Calculated properties

Q: What does RPBE give for Si diffusion along the Σ7 (321)[-111] symmetric tilt grain boundary in bcc Mo (remark: the same calculation in r2SCAN missed its lab check)?
A: The substitutional silicon energy relative to the most stable silicon state there is 0.00 eV, the energy of the Si_Mo–v_Mo pair above the most favourable Si configuration there is 1.20 eV and the interstitial or interstitialcy Si defect energy, with the most stable Si state there as zero is 0.77 eV.